Formula; Symmetry; Method; Largest atomic moment [μB]; Magnetisation [T]; Lead of parallel spins over the best other order [meV per magnetic atom]
cesium iridium fluoride CsIrF6; R-3; r2SCAN meta-GGA; 0.92; 0.00; -1